Simulation summary

compound & space group & case & method & remark & result \\
\hline
MnSnSb & Fmmm & (111) surface, ending in Sn over Mn & r2SCAN & - & out-of-plane displacement of outer tin atoms (positive away from the slab centre) -0.17 Å \\
Na2Pd3O4 & Immm & (001) surface, ending in Na over 2 O & r2SCAN & The ionisation energy lies outside the usual range, so it may be wrong & out-of-plane displacement of outer sodium atoms (positive away from the slab centre) -0.18 Å \\
Ni5Ge & C2/m & (11-2) surface, ending in Ni5Ge over Ni5Ge & r2SCAN & - & out-of-plane displacement of outer nickel atoms (positive away from the slab centre) -0.04 Å; out-of-plane displacement of outer germanium atoms (positive away from the slab centre) 0.07 Å \\
TiBi intermetallic & P6$_{3}$/mmc, hexagonal & (0001) facet, outermost layer half a plane of Bi, subsurface Ti & r2SCAN & - & out-of-plane displacement of outer bismuth atoms (positive away from the slab centre) 0.18 Å \\
Ca2N & R-3m & (0001) surface, ending in Ca over N & r2SCAN+rVV10 & - & out-of-plane displacement of outer calcium atoms (positive away from the slab centre) -0.08 Å \\
BiSbO$_{3}$(010) slab & Pnnm, orthorhombic & outermost layer Bi, subsurface O & r2SCAN+rVV10 & - & out-of-plane displacement of outer bismuth atoms (positive away from the slab centre) 0.03 Å \\
chromium selenide (Cr$_{5}$Se$_{8}$) & C2/m, monoclinic & (20$\bar{1}$) facet, outermost layer Se, subsurface Cr, Se and Se & r2SCAN & - & out-of-plane displacement of outer selenium atoms (positive away from the slab centre) -0.02 Å \\
NiAsSe(210) slab & P2$_{1}$3, cubic & outermost layer Se (out of AsSe), subsurface half a plane of Ni, As (out of AsSe) and Ni & r2SCAN & - & out-of-plane displacement of outer selenium atoms (positive away from the slab centre) -0.01 Å \\
ordered Zr$_{0.75}$Ti$_{0.25}$N(0001) slab & R$\bar{3}$m, rhombohedral & outermost layer half a plane of Ti, subsurface N & r2SCAN & - & out-of-plane displacement of outer titanium atoms (positive away from the slab centre) -0.32 Å \\
scandium aluminum germanide (ScAlGe) & Cmcm, orthorhombic & (001) facet, outermost layer half a plane of Al, subsurface ScGe & r2SCAN & - & out-of-plane displacement of outer aluminum atoms (positive away from the slab centre) -0.13 Å \\
trigonal Cr$_{2}$S$_{3}$(10$\bar{1}$0) slab & - & outermost layer Cr$_{3}$S$_{4}$, subsurface Cr$_{2}$S$_{4}$ & r2SCAN & - & out-of-plane displacement of outer sulfur atoms (positive away from the slab centre) 0.18 Å; out-of-plane displacement of outer chromium atoms (positive away from the slab centre) -0.32 Å \\
InSb$_{2}$S$_{4}$Cl(20$\bar{1}$) slab & C2/m, monoclinic & outermost layer half a plane of S, subsurface Sb$_{2}$Cl & r2SCAN+rVV10 & - & out-of-plane displacement of outer sulfur atoms (positive away from the slab centre) -0.07 Å \\
HfSn2 & P6222 & (0001) surface, ending in HfSn2 over HfSn2 & r2SCAN & - & out-of-plane displacement of outer hafnium atoms (positive away from the slab centre) -0.14 Å; out-of-plane displacement of outer tin atoms (positive away from the slab centre) 0.14 Å \\
sodium niobium sulfide (NaNbS$_{2}$) & P6$_{3}$/mmc, hexagonal & (10$\bar{1}$0) facet, outermost layer half a plane of NaNb, subsurface S & r2SCAN & - & out-of-plane displacement of outer sodium atoms (positive away from the slab centre) -0.03 Å; out-of-plane displacement of outer niobium atoms (positive away from the slab centre) -0.28 Å \\
Sc6MoO12 & R-3 & (10-11) surface, ending in 2 O over Sc & r2SCAN & - & out-of-plane displacement of outer oxygen atoms (positive away from the slab centre) -0.06 Å \\
Ca$_{2}$NBr(0001) slab & R$\bar{3}$m, rhombohedral & outermost layer half a plane of Br, subsurface Ca & r2SCAN & - & out-of-plane displacement of outer bromine atoms (positive away from the slab centre) -0.16 Å \\
Pd$_{3}$Sn$_{4}$ intermetallic & C2/m, monoclinic & (001) facet, outermost layer PdSn, subsurface Sn & r2SCAN & - & out-of-plane displacement of outer tin atoms (positive away from the slab centre) -0.10 Å; out-of-plane displacement of outer palladium atoms (positive away from the slab centre) -0.14 Å \\
Ce$_{4}$NS$_{3}$Cl$_{3}$(100) slab & Cmc2$_{1}$, orthorhombic & outermost layer Cl (out of CeSCl), subsurface CeS (out of CeSCl) and Ce$_{2}$NSCl & r2SCAN & - & out-of-plane displacement of outer chlorine atoms (positive away from the slab centre) -0.13 Å \\
SrHfPt intermetallic & P4/nmm, tetragonal & (103) facet, outermost layer Sr, subsurface HfPt & r2SCAN & - & out-of-plane displacement of outer strontium atoms (positive away from the slab centre) -0.12 Å \\
Mo2CoB2 & Immm & (011) surface, ending in MoB over Co & r2SCAN & - & out-of-plane displacement of outer boron atoms (positive away from the slab centre) -0.16 Å; out-of-plane displacement of outer molybdenum atoms (positive away from the slab centre) -0.15 Å \\
YZn$_{3}$ intermetallic & Pnma, orthorhombic & (101) facet, outermost layer Zn, subsurface Y & r2SCAN & - & out-of-plane displacement of outer zinc atoms (positive away from the slab centre) -0.20 Å \\
MnSe$_{2}$O$_{5}$(110) slab & C2/c, monoclinic & outermost layer Se, subsurface O & r2SCAN+U & - & out-of-plane displacement of outer selenium atoms (positive away from the slab centre) -0.23 Å \\
NaHF$_{2}$(010) slab & Pnnm, orthorhombic & outermost layer F, subsurface NaH & r2SCAN & - & out-of-plane displacement of outer fluorine atoms (positive away from the slab centre) -0.06 Å \\
double perovskite Ca$_{2}$CrSbO$_{6}$(010) slab & - & outermost layer 2 O, subsurface Ca & r2SCAN+U & - & out-of-plane displacement of outer oxygen atoms (positive away from the slab centre) -0.16 Å \\
titanium chromium carbide (TiCrC$_{2}$) & P6$_{3}$/mmc, hexagonal & (0001) facet, outermost layer half a plane of Cr, subsurface C & r2SCAN & - & out-of-plane displacement of outer chromium atoms (positive away from the slab centre) -0.31 Å \\
K$_{4}$ZnBi$_{2}$ intermetallic & C222$_{1}$, orthorhombic & (110) facet, outermost layer half a plane of K, subsurface K & r2SCAN+rVV10 & - & out-of-plane displacement of outer potassium atoms (positive away from the slab centre) -0.07 Å \\
potassium sodium aluminum phosphide (K$_{2}$NaAlP$_{2}$) & Ibam, orthorhombic & (011) facet, outermost layer P, subsurface K & r2SCAN+rVV10 & - & out-of-plane displacement of outer phosphorus atoms (positive away from the slab centre) -0.22 Å \\
lanthanum rhodium nitride (La$_{2}$RhN$_{3}$) & Immm, orthorhombic & (001) facet, outermost layer half a plane of RhN, subsurface La & r2SCAN & - & out-of-plane displacement of outer rhodium atoms (positive away from the slab centre) -0.18 Å; out-of-plane displacement of outer nitrogen atoms (positive away from the slab centre) -0.04 Å \\
C15 ZrZn$_{2}$(110) slab & Fd$\bar{3}$m, cubic & outermost layer half a plane of Zn, subsurface ZrZn & r2SCAN & - & out-of-plane displacement of outer zinc atoms (positive away from the slab centre) -0.14 Å \\
magnesium nitride (Mg$_{3}$N$_{2}$) & R$\bar{3}$c, rhombohedral & (10$\bar{1}$1) facet, outermost layer Mg, subsurface N, Mg and N & r2SCAN & - & out-of-plane displacement of outer magnesium atoms (positive away from the slab centre) -0.18 Å \\
C$_{4}$H$_{7}$N$_{8}$NaO$_{3}$(100) slab & P$\bar{1}$, triclinic & outermost layer H, subsurface HON & r2SCAN+rVV10 & - & out-of-plane displacement of outer hydrogen atoms (positive away from the slab centre) -0.47 Å \\
Si$_{2}$NCl$_{5}$(010) slab & P2$_{1}$/c, monoclinic & outermost layer Cl, subsurface Cl and Cl & r2SCAN+rVV10 & - & out-of-plane displacement of outer chlorine atoms (positive away from the slab centre) 0.00 Å \\